First-principles data

Al₃PAsSb (#156), biaxially strained by -4.5% in the (0001) plane by DFT (r2SCAN) -> unit-cell parameter a 3.897 Å, c-axis lattice parameter 10.28 Å, crystallographic density Dx 3.792 g/cm^3, mean distance to the closest neighbouring atom 2.418 Å, minimum first-shell distance around Al 2.370 Å, longest center-to-vertex distance in the Al coordination polyhedron 2.648 Å
InAlPAs (#160), +4.5% shear, axes [11̄00] and [0001] by DFT (PBE) -> lowest optical phonon frequency at Γ (imaginary shown as negative) 68.34 1/cm
Hf₂CSn MAX phase by DFT (PBE) -> unit-cell parameter a 3.341 Å, c-axis lattice parameter 14.49 Å, crystallographic density Dx 11.56 g/cm^3, mean distance to the closest neighbouring atom 2.483 Å [experiment: a = 3.32, c = 14.39 Å (211 MAX phase), density 11.8 g/cm³]
MoWO₆ (#38), +1.6% equibiaxial strain in (001), other strain components zero by DFT (LDA) (remark: doubtful: it includes the strain energy of another functional's geometry) -> E(ε) − E(0) 16.73 meV per atom